* amorphous oxide with a metal composition of In:Ga:Zn = 2:1:3, Zn atom (neighbours O at 1.85, 1.87 and 2.10 Å; nearest metal Zn at 2.64 Å; 2.03 Å from the defect) at an O vacancy with one H 3.5 Å away (charge 0; as H on metal; the missing O was bonded to 1 Ga and 3 Zn; the metals nearest to the vacant site are Zn at 1.6 Å, Zn at 2.0 Å, Zn at 2.0 Å, Zn at 2.2 Å and Zn at 3.2 Å): r²SCAN (remark: not checked against measurements; a learned potential made the glass; the isotropic part lacks core polarization; this form is never the stable one in HSE06) isotropic ⁶⁷Zn hyperfine coupling 38.0 MHz, principal ⁶⁷Zn hyperfine value (smallest in size) 29.6 MHz, principal ⁶⁷Zn hyperfine value (middle in size) 34.9 MHz, principal ⁶⁷Zn hyperfine value (largest in size) 49.4 MHz
* am-InGaZnO4, Zn atom (neighbours O at 1.92, 2.00 and 2.01 Å; nearest metal Ga at 2.89 Å; 1.97 Å from the defect) at an O vacancy holding one H (charge 0; as H on metal; the missing O was bonded to 1 Ga and 2 Zn; nearest metals Zn at 1.8 Å, Ga at 1.9 Å, Zn at 2.0 Å, Zn at 2.7 Å and Zn at 3.3 Å): HSE06 on r2SCAN geometries (remark: not checked against measurements; a learned potential made the glass; it may ionize in a larger cell; the isotropic part lacks core polarization; this form is never the stable one in HSE06) isotropic ⁶⁷Zn hyperfine coupling 72.3 MHz, principal ⁶⁷Zn hyperfine value (smallest in size) 65.2 MHz, principal ⁶⁷Zn hyperfine value (middle in size) 66.9 MHz, principal ⁶⁷Zn hyperfine value (largest in size) 84.8 MHz
* amorphous oxide with a metal composition of In:Ga:Zn = 1:3:2, Zn atom (neighbours O at 1.88, 1.92 and 1.93 Å; nearest metal Zn at 2.80 Å; 2.32 Å from the defect) at an O vacancy with one H 4.2 Å away (charge 0; as H on metal; the missing O was bonded to 2 In and 1 Ga; the metals nearest to the vacant site are Ga at 1.9 Å, Zn at 1.9 Å, Zn at 2.3 Å, In at 3.1 Å and Ga at 3.8 Å): HSE06 on r2SCAN geometries (remark: not checked against measurements; a learned potential made the glass; the isotropic part lacks core polarization; this form is never the stable one in HSE06) isotropic ⁶⁷Zn hyperfine coupling 15.1 MHz, principal ⁶⁷Zn hyperfine value (smallest in size) 12.4 MHz, principal ⁶⁷Zn hyperfine value (middle in size) 13.8 MHz, principal ⁶⁷Zn hyperfine value (largest in size) 19.0 MHz
* amorphous Ga-Zn oxide (Ga:Zn = 2:1), Zn atom (neighbours O at 1.93, 1.95 and 1.96 Å; nearest metal Zn at 2.86 Å; 1.76 Å from the defect) at an O vacancy (charge +1; the missing O was bonded to 2 Ga and 2 Zn; nearest metals Zn at 1.8 Å, Zn at 1.8 Å, Ga at 2.1 Å, Ga at 2.4 Å and Ga at 3.5 Å): HSE06 on r2SCAN geometries (remark: not checked against measurements; a learned potential made the glass; the isotropic part lacks core polarization; this form is never the stable one in HSE06) isotropic ⁶⁷Zn hyperfine coupling 105 MHz, principal ⁶⁷Zn hyperfine value (smallest in size) 98.0 MHz, principal ⁶⁷Zn hyperfine value (middle in size) 100 MHz, principal ⁶⁷Zn hyperfine value (largest in size) 118 MHz
* amorphous In-Ga-Zn oxide (In:Ga:Zn = 1:1:2), Zn atom (neighbours O at 1.87, 1.90 and 1.96 Å; nearest metal In at 2.80 Å; 2.21 Å from the defect) at an O vacancy with one H 3.1 Å away (charge 0; as H on metal; the missing O was bonded to 2 Ga and 1 Zn; the metals nearest to the vacant site are In at 1.9 Å, Zn at 2.2 Å, Ga at 2.7 Å, In at 3.0 Å and Ga at 3.1 Å): r²SCAN (remark: not checked against measurements; a learned potential made the glass; it may ionize in a larger cell; the isotropic part lacks core polarization; this form is never the stable one in HSE06) isotropic ⁶⁷Zn hyperfine coupling 54.4 MHz, principal ⁶⁷Zn hyperfine value (smallest in size) 48.6 MHz, principal ⁶⁷Zn hyperfine value (middle in size) 50.3 MHz, principal ⁶⁷Zn hyperfine value (largest in size) 64.2 MHz
* amorphous In-Zn oxide (In:Zn = 1:2), Zn atom (neighbours O at 1.92, 1.98 and 1.99 Å; H at 1.63 Å; nearest metal Zn at 2.71 Å; 1.63 Å from the defect) at an O vacancy holding one H (charge 0; as H on metal; the missing O was bonded to 1 In and 3 Zn; nearest metals Zn at 2.0 Å, Zn at 2.3 Å, Zn at 2.3 Å, In at 2.4 Å and Zn at 2.7 Å): HSE06 on r2SCAN geometries (remark: not checked against measurements; a learned potential made the glass; it may ionize in a larger cell; the isotropic part lacks core polarization; this form is never the stable one in HSE06) isotropic ⁶⁷Zn hyperfine coupling 13.8 MHz, principal ⁶⁷Zn hyperfine value (smallest in size) 12.6 MHz, principal ⁶⁷Zn hyperfine value (middle in size) 12.8 MHz, principal ⁶⁷Zn hyperfine value (largest in size) 16.0 MHz